Simulation summary

1. inverse trirutile Cr2WO6 (P42/mnm), (110) surface, against: TiO2: band alignment (HSE06, as a correction to r2SCAN+rVV10) conduction-band discontinuity ΔEc with respect to rutile TiO2 (HSE06) -0.21 eV, HSE06 hole injection barrier from rutile TiO2 -0.38 eV, limiting carrier injection barrier from rutile TiO2 (HSE06) -0.38 eV